Simulation summary

According to r2SCAN molecular dynamics, the recoil ejection of SiO(CH3) from the surface of tetragonal α-cristobalite SiO₂(101) with a surface OCH₃ coverage of 4.9 per nm² (kick along the outward normal to the group SiO(CH3) as a whole, which has 3 Si-O bonds to the surface and whose Si lies 3.33 Å below the highest atom, 1.63 nm² cell at 0 K, one trajectory after a recoil of 31.68 eV) has a potential energy gain after 5.3 fs of 2.93 eV, a potential energy gain after 10.56 fs of 7.51 eV, a potential energy gain after 16.57 fs of 11.64 eV, a potential energy gain after 24.12 fs of 14.60 eV, a potential energy gain after 31.28 fs of 16.32 eV and a potential energy gain after 40.07 fs of 18.01 eV.

According to r2SCAN molecular dynamics, the recoil ejection of Mo from the surface of initially bare Mo(110), then modified (added Cl: 4.8 per nm²) (kick along the outward normal to the Mo atom, which has 10 Mo-Mo and 2 Mo-Cl bonds to the surface and lies 1.82 Å below the highest atom, 0.84 nm² cell at 0 K, one trajectory after a recoil of 9.989 eV) has a potential energy gain after 143.76 fs of 8.01 eV, a potential energy gain after 192.88 fs of 8.07 eV and a potential energy gain after 255.4 fs of 8.48 eV.

According to r2SCAN molecular dynamics, the recoil ejection of Br from the surface of pristine Al(110) after an uptake of 4.4 Br atoms nm⁻² (kick along the outward normal to the Br atom, which has 1 Br-Al bond to the surface and is outermost, 0.90 nm² cell at 0 K, one trajectory after a recoil of 3.873 eV) has a potential energy gain after 17.29 fs of 0.58 eV, a potential energy gain after 38.02 fs of 1.28 eV, a potential energy gain after 61.34 fs of 1.89 eV, a potential energy gain after 95.81 fs of 2.32 eV, a potential energy gain after 149.57 fs of 2.50 eV and a potential energy gain after 180.74 fs of 3.14 eV.

At the r2SCAN molecular dynamics level, the recoil ejection of GeCl from the surface of Si0.5Ge0.5(100)-(2×1), with one H on each dimer atom, then modified (H replaced by Cl: 4.9 per nm²) (kick along the outward normal to the group GeCl as a whole, which has 2 Ge-Si and 1 Ge-Ge bonds to the surface and whose Ge lies 2.10 Å below the highest atom, 1.22 nm² cell at 0 K, one trajectory after a recoil of 7.221 eV) shows a potential energy gain after 185.59 fs of 5.67 eV.

At the r2SCAN molecular dynamics level, the recoil ejection of Si(SiH)F2 from the surface of HF-modified H-Si(111) (originally one H on each top Si, 1.7 HF/nm² added) (kick along the outward normal to the group Si(SiH)F2 as a whole, which has 3 Si-Si bonds to the surface and whose Si lies 2.98 Å below the highest atom, 1.15 nm² cell at 0 K, one trajectory after a recoil of 24.88 eV) shows a potential energy gain after 7.59 fs of 0.89 eV, a potential energy gain after 15.17 fs of 2.75 eV, a potential energy gain after 22.83 fs of 4.60 eV, a potential energy gain after 30.54 fs of 6.20 eV, a potential energy gain after 39.55 fs of 7.29 eV and a potential energy gain after 48.66 fs of 8.24 eV.

At the r2SCAN molecular dynamics level, the recoil ejection of Ru from the surface of Ru(0001), with a quarter layer of O in hcp hollows (2×2) (kick along the outward normal to the Ru atom, which has 10 Ru-Ru and 1 Ru-O bonds to the surface and lies 1.14 Å below the highest atom, 1.01 nm² cell at 0 K, one trajectory after a recoil of 9.66 eV) shows a potential energy gain after 127.47 fs of 8.04 eV and a potential energy gain after 163.47 fs of 8.38 eV.

According to r2SCAN molecular dynamics, the recoil ejection of Sn from the surface of bare rutile SnO2(110) (kick along the outward normal to the Sn atom, which has 5 Sn-O bonds to the surface and lies 1.59 Å below the highest atom, 1.29 nm² cell at 0 K, one trajectory after a recoil of 16.08 eV) has a potential energy gain after 10.17 fs of 1.36 eV, a potential energy gain after 21.6 fs of 3.18 eV, a potential energy gain after 33.82 fs of 4.39 eV, a potential energy gain after 44.66 fs of 5.17 eV, a potential energy gain after 58.66 fs of 6.77 eV and a potential energy gain after 71.81 fs of 8.52 eV.

At the r2SCAN molecular dynamics level, one impact of a neutral 50 eV Ar atom on rearranged form of amorphous Al2O3 with F (incident along the normal, aimed at a point 0.1 Å from the middle of the widest gap between the top atoms, on a line that passes 0.39 Å from Al 1.4 Å below the top and 1.55 Å from O 0.9 Å below the top, slab at 0 K, depths below the host's highest atom, negative above it) (remark: one trajectory, not a mean; a learned potential made the glass) shows a potential energy gain after 228 fs of 19.99 eV.